## (2×2)-O_hcp/Ru(0001) at θ_O = 0.25, surface O atom (bonded to 3 Ru, and to Si of the adsorbate; 0.2 Å above the adsorbate-free surface's top heavy atom) beside reacted SiH(NMe2)3 (split into C6H18N3Si (on O) and H (on Ru)), adsorbed at an areal density of 0.99/nm²
r²SCAN ΔSCF on r²SCAN+rVV10 geometries results
remark: its lab check passed, but had no case like this; other products may be lower
core-level O 1s binding energy (from the Fermi level, calibrated to one measured line): 531.31 eV

## H-terminated Si(100)-(2×1) (one H per dimer atom), O atom (in C4H10AlO; bonded to C and Al) of the adsorbed product of the step Si-H* + AlMe2(OiPr) → Si-AlMe(OiPr)* + CH4, adsorbed at an areal density of 0.85/nm²
PBEsol ΔSCF on r²SCAN+rVV10 geometries results
remark: its lab check passed, but had no case like this; the product may have lower forms
core-level O 1s binding energy (from the vacuum level of the adsorbate-free surface, calibrated to one measured line): 535.87 eV

## dehydrated amorphous SiO$_2$ with strained, exposed Si sites and 1.4 free OH/nm², surface O atom (bonded to Si, and to Zr of the adsorbate; 0.8 Å below the adsorbate-free surface's top heavy atom) beside reacted ZrCl4 (split into Cl3Zr (on O) and Cl (on Si)), adsorbed at an areal density of 0.69/nm²
HSE06 ΔSCF on r²SCAN+rVV10 geometries results
remark: its lab check passed, but had no case like this; one small patch, and a learned potential made the glass; the surface is metastable, as it has a lower form; other products may be lower
core-level O 1s binding energy (from the vacuum level of the adsorbate-free surface, calibrated to one measured line): 537.43 eV
core-level O 1s binding-energy shift (relative to the substrate's own line): -0.73 eV

## bare, unpassivated (0001) surface of the α polymorph of Al$_2$O$_3$, surface O atom (bonded to 3 Al, and to W of the adsorbate; 0.1 Å above the adsorbate-free surface's top heavy atom) beside intact adsorbed W(NtBu)2(NMe2)2, adsorbed at an areal density of 0.73/nm²
r²SCAN ΔSCF on r²SCAN+rVV10 geometries results
remark: its lab check passed, but had no case like this
core-level O 1s binding energy (from the vacuum level of the adsorbate-free surface, calibrated to one measured line): 535.64 eV
core-level O 1s binding-energy shift (relative to the substrate's own line): 0.30 eV
initial-state part of the O 1s shift (relative to the substrate's own line): 0.66 eV
final-state (screening) part of the O 1s shift (relative to the substrate's own line): -0.36 eV